monoclinic Al2GaN3 (space group Cm, No. 8), uniaxial strain ε = -1.2% along [100] by PBE -> cell volume per atom 10.9 Å³/atom